| Formula | Symmetry | Method | Remark | Result | measured |
|---|---|---|---|---|---|
| RbBaRhF6 | F-43m | SOGGA11 | - | relative permittivity ε_r (electronic contribution, averaged over directions) 2.105; polarization-averaged long-wavelength refractive index 1.451; linear birefringence (e-ray index minus o-ray index) 0.000 | - |
| Ta3NbN4O4 | C2 | DFT (PBEsol) | - | relative permittivity ε_r (electronic contribution, averaged over directions) 7.957; polarization-averaged long-wavelength refractive index 2.821 | - |
| chalcopyrite CdSiAs₂ | - | DFT (PBEsol) | doubtful | relative permittivity ε_r (electronic contribution, averaged over directions) 13.83; polarization-averaged long-wavelength refractive index 3.719 | electronic permittivity = 11.6 (in the basal plane) |
| La₂HFCl₄ | C2/m | DFT (r2SCAN) | - | relative permittivity ε_r (electronic contribution, averaged over directions) 3.253; polarization-averaged long-wavelength refractive index 1.804 | - |
| BaAl₄O₇ | C2/c | EV93 | - | relative permittivity ε_r (electronic contribution, averaged over directions) 2.750; polarization-averaged long-wavelength refractive index 1.658 | - |
| TiSiO₄ | F4̄3m | DFT (PBEsol) | - | relative permittivity ε_r (electronic contribution, averaged over directions) 2.598; polarization-averaged long-wavelength refractive index 1.612; linear birefringence (e-ray index minus o-ray index) 0.000 | - |
| K4Ba4Hg4Bi3Sb | P-43m | DFT (PBEsol) | doubtful | relative permittivity ε_r (electronic contribution, averaged over directions) 20.04; polarization-averaged long-wavelength refractive index 4.477 | - |
| Ca₃MgNb₂N₆ | P1 | DFT (PBEsol) | - | relative permittivity ε_r (electronic contribution, averaged over directions) 6.576; polarization-averaged long-wavelength refractive index 2.564 | - |
| ScAl₂GaO₆ | R3 | DFT (PBEsol) | - | relative permittivity ε_r (electronic contribution, averaged over directions) 3.985; polarization-averaged long-wavelength refractive index 1.996; linear birefringence (e-ray index minus o-ray index) -0.048 | - |
| Sr₂Ag₄Te₃S | Amm2 | DFT (PBEsol) | doubtful: it relaxed to a cell whose proportions differ from the given one's by over 8% | relative permittivity ε_r (electronic contribution, averaged over directions) 11.30; polarization-averaged long-wavelength refractive index 3.362 | - |
| Mg₂SnSiAs₄ | I4̄ | DFT (PBEsol) | doubtful | relative permittivity ε_r (electronic contribution, averaged over directions) 11.09; polarization-averaged long-wavelength refractive index 3.329 | - |
| KTlLiRhF₆ | F4̄3m | DFT (PBEsol) | - | relative permittivity ε_r (electronic contribution, averaged over directions) 3.076; polarization-averaged long-wavelength refractive index 1.754; linear birefringence (e-ray index minus o-ray index) 0.000 | - |
| Ca₅Bi₂O₂ | P4/mmm | DFT (PBEsol) | doubtful | relative permittivity ε_r (electronic contribution, averaged over directions) 11.51; polarization-averaged long-wavelength refractive index 3.393 | - |
| ScAl₅N₆ | P31m | HLE16 | - | relative permittivity ε_r (electronic contribution, averaged over directions) 4.482; polarization-averaged long-wavelength refractive index 2.117; linear birefringence (e-ray index minus o-ray index) 0.040 | - |
| Lu₈O₈H₇F | R3m | DFT (PBEsol) | - | relative permittivity ε_r (electronic contribution, averaged over directions) 4.874; polarization-averaged long-wavelength refractive index 2.208; linear birefringence (e-ray index minus o-ray index) -0.067 | - |
| LiAlSe₂ | I4̄2d | DFT (PBEsol) | - | relative permittivity ε_r (electronic contribution, averaged over directions) 5.111; polarization-averaged long-wavelength refractive index 2.261; linear birefringence (e-ray index minus o-ray index) 0.051 | - |